First-principles data

With r2SCAN+D3(BJ), we obtain for the rutile IrO2(110) surface (t_film = 9.5 Å) a specific surface energy of 2.03 J/m^2.
Calculations on the AgNaO(110) surface (space group F-43m) (t_film = 4.0 Å) with SevenNet-l3i5 (machine-learned potential) yield a specific surface energy of 0.40 J/m^2.
Calculations on the (100) surface of CoSbO4 (space group I-4m2) (3.9 Å film) with MACE-MPA-0 (machine-learned potential) yield a specific surface energy of 0.57 J/m^2.
With r²SCAN, we obtain for the MgPbSeTe(11-20) surface (space group R3m) (t_film = 4.3 Å) (remark: doubtful: it includes the strain energy of another functional's geometry) a specific surface energy of 0.22 J/m^2.